Computed values

olivine-type ScLiSiO4 was studied in DFT-r2SCAN, where its modulus of elasticity in shear equals 69.7 GPa, its Young's modulus equals 174 GPa, its Poisson's ratio ν equals 0.24, its mass per unit volume equals 3.20 g/cm^3, its bulk modulus under hydrostatic loading equals 113 GPa and its universal anisotropy index A^U equals 0.08. Experimentally, it has a bulk modulus of 118 GPa (olivine, single crystal, 300 K, isothermal, K' fixed at 4, high-pressure X-ray diffraction).
Within DFT-r2SCAN, NiMg2Si (space group P6_3/mmc, No. 194) is found to have a modulus of elasticity in shear of 60.8 GPa, a Young's modulus of 147 GPa, a Poisson's ratio ν of 0.21, a mass per unit volume of 3.60 g/cm^3, a bulk modulus under hydrostatic loading of 75.4 GPa and a universal anisotropy index A^U of 0.50.
Within r2SCAN+U, RuNiSr2O6 (space group Fm-3m, No. 225) is found to have a modulus of elasticity in shear of 73.7 GPa, a Young's modulus of 191 GPa, a Poisson's ratio ν of 0.29, a mass per unit volume of 5.95 g/cm^3, a bulk modulus under hydrostatic loading of 154 GPa and a universal anisotropy index A^U of 0.03.
C4H14F4N2O2V (space group P-1, No. 2) was studied in r2SCAN+rVV10, where its modulus of elasticity in shear equals 15.7 GPa, its Young's modulus equals 40.5 GPa, its Poisson's ratio ν equals 0.29, its mass per unit volume equals 2.04 g/cm^3, its bulk modulus under hydrostatic loading equals 28.5 GPa and its universal anisotropy index A^U equals 1.3.
Within DFT-r2SCAN, Zr6Li6HCl18 (space group P1, No. 1) is found to have a modulus of elasticity in shear of 14.1 GPa, a Young's modulus of 35.4 GPa, a Poisson's ratio ν of 0.25, a mass per unit volume of 3.10 g/cm^3, a bulk modulus under hydrostatic loading of 23.6 GPa and a universal anisotropy index A^U of 0.40.
V2Ba2OSe2F2 (space group I4/mmm, No. 139) was studied in DFT-r2SCAN, where its modulus of elasticity in shear equals 43.7 GPa, its Young's modulus equals 109 GPa, its Poisson's ratio ν equals 0.25, its mass per unit volume equals 5.69 g/cm^3, its bulk modulus under hydrostatic loading equals 68.0 GPa and its universal anisotropy index A^U equals 0.51.
Within DFT-r2SCAN, RuUB4 (space group Cmmm, No. 65) is found to have a modulus of elasticity in shear of 189 GPa, a Young's modulus of 448 GPa, a Poisson's ratio ν of 0.19, a mass per unit volume of 10.4 g/cm^3, a bulk modulus under hydrostatic loading of 236 GPa and a universal anisotropy index A^U of 0.14.
Within DFT-r2SCAN, BiZnTi (space group I4/mmm, No. 139) is found to have a modulus of elasticity in shear of 42.0 GPa, a Young's modulus of 105 GPa, a Poisson's ratio ν of 0.25, a mass per unit volume of 8.73 g/cm^3, a bulk modulus under hydrostatic loading of 71.3 GPa and a universal anisotropy index A^U of 0.18.
AgCrY2C (space group P4/mmm, No. 123) was studied in DFT-r2SCAN, where its modulus of elasticity in shear equals 59.6 GPa, its Young's modulus equals 148 GPa, its Poisson's ratio ν equals 0.24, its mass per unit volume equals 5.92 g/cm^3, its bulk modulus under hydrostatic loading equals 93.5 GPa and its universal anisotropy index A^U equals 0.60.
Within DFT-r2SCAN, Pd5HfGe (space group P4/mmm, No. 123) is found to have a modulus of elasticity in shear of 67.6 GPa, a Young's modulus of 180 GPa, a Poisson's ratio ν of 0.33, a mass per unit volume of 11.6 g/cm^3, a bulk modulus under hydrostatic loading of 177 GPa and a universal anisotropy index A^U of 0.24.
ordered Hf0.5Ti0.5P (space group P-3m1, No. 164) was studied in DFT-r2SCAN, where its modulus of elasticity in shear equals 93.6 GPa, its Young's modulus equals 231 GPa, its Poisson's ratio ν equals 0.24, its mass per unit volume equals 7.14 g/cm^3, its bulk modulus under hydrostatic loading equals 145 GPa and its universal anisotropy index A^U equals 0.52.
La6Ge3SeS2 (space group C2/m, No. 12) was studied in r2SCAN+rVV10, where its modulus of elasticity in shear equals 36.9 GPa, its Young's modulus equals 93.0 GPa, its Poisson's ratio ν equals 0.26, its mass per unit volume equals 5.75 g/cm^3, its bulk modulus under hydrostatic loading equals 65.1 GPa and its universal anisotropy index A^U equals 1.2.